Formula  Space group  System  Theory  Remark  Result
Mg3BN3  P4/mmm  +1.2% uniaxial strain along [110]  PET-OMat-S (machine-learned potential)  -  elastic strain energy 0.533 meV atom⁻¹; uniaxial normal stress (compression negative) 1.312 GPa
ScZn2SbO6  R3  +1.2% uniaxial strain along [0001]  LDA  -  elastic strain energy 0.925 meV atom⁻¹; uniaxial normal stress (compression negative) 2.313 GPa
hexagonal barium bromide  P-62m, #189  uniaxial strain ∥ [1-100]: +3%  r2SCAN  -  elastic strain energy 2.881 meV atom⁻¹; uniaxial normal stress (compression negative) 0.897 GPa
CdHgSTe  Pmm2, #25  +1.6% equibiaxial strain in (001), other strain components zero  Stillinger-Weber (force field)  -  elastic strain energy 4.695 meV atom⁻¹; mean biaxial stress (tension positive) 1.587 GPa
BaSrAsI  R3m, #160  biaxially strained by +0.8% in the (11-20) plane  PBEsol  -  elastic strain energy 0.665 meV atom⁻¹; mean biaxial stress (tension positive) 0.417 GPa
InAl3Sb2P2  P3m1, #156  uniaxial strain ∥ [1-100]: +1.5%  PET-MAD-S 1.6 (machine-learned potential)  -  elastic strain energy 1.474 meV atom⁻¹; uniaxial normal stress (compression negative) 1.225 GPa
Zn5S2Se2Te  R3m  -1.5% biaxial strain in the (10-10) plane  SG4  -  elastic strain energy 3.835 meV atom⁻¹; mean biaxial stress (tension positive) -1.770 GPa
KRbIn2As2O  Cm, #8  +0.75% [010]/[100] shear strain  SOGGA  -  elastic strain energy 0.088 meV atom⁻¹; shear stress component 0.146 GPa
HfZrPtSe6  P3m1, #156  biaxially strained by -1% in the (0001) plane  r²SCAN+rVV10  -  elastic strain energy 2.436 meV atom⁻¹; mean biaxial stress (tension positive) -1.634 GPa
AlAsO4  P3121  +1.5% biaxial strain in the (0001) plane, other dimensions held  PBEsol  -  elastic strain energy 1.259 meV atom⁻¹; mean biaxial stress (tension positive) 0.948 GPa
Si7C  P-4m2, #115  biaxially strained by +1% in the (001) plane  CHGNet 0.3.0 (machine-learned potential)  doubtful: it relaxed to a cell whose proportions differ from the given one's by over 8%  elastic strain energy 0.447 meV atom⁻¹; mean biaxial stress (tension positive) 0.446 GPa
SnSi3  Imm2, #44  uniaxial strain ∥ [001]: +1.6%  PBEsol  -  elastic strain energy 2.240 meV atom⁻¹; uniaxial normal stress (compression negative) 1.908 GPa
molybdenum (Mo)  Im-3m, #229  uniaxial strain ∥ [110]: -1%  PET-OMat-S (machine-learned potential)  -  elastic strain energy 1.369 meV atom⁻¹; uniaxial normal stress (compression negative) -2.757 GPa
GaAlP2  R-3m, #166  biaxially strained by +3% in the (0001) plane  SOGGA  -  elastic strain energy 19.13 meV atom⁻¹; mean biaxial stress (tension positive) 4.855 GPa
Y8Si5C  I-4, #82  biaxially strained by -1.2% in the (001) plane  PET-OMat-S (machine-learned potential)  -  elastic strain energy 3.594 meV atom⁻¹; mean biaxial stress (tension positive) -2.140 GPa
Sr2TeBr2  R-3m, #166  uniaxial strain ∥ [0001]: +2.25%  rev-vdW-DF2  -  elastic strain energy 0.843 meV atom⁻¹; uniaxial normal stress (compression negative) 0.323 GPa